Simulation summary

formula, space group, system, method, remark, result, experiment
cubic Al1 Fe2 Mn1, F4̄3m, "Al_Mn× center, 32-atom cell, chemical potentials of the pure elements", PET-OMat-S (machine-learned potential), -, defect formation energy -0.08 eV, -
trigonal Fe1 Mo2 O8 Rb1, P3̄, "(101̄0)-oriented surface, thickness t = 14.8 Å", r2SCAN, not the ground state, E_vac − E_VBM 5.86 eV, -
monoclinic ordered In₀.₇₅Ga₀.₂₅P₀.₂₅Sb₀.₇₅, Cm, -, PBEsol, -, lowest zone-center optical phonon frequency (negative if imaginary) 31.49 cm^-1, -
tetragonal Al1 Sb1, P4₂/mnm, "(100)-oriented surface, thickness t = 11.2 Å", r2SCAN, -, electron affinity (EA) 4.66 eV, "Al1 Sb1 (cubic, F-43m): electron affinity 3.6 eV"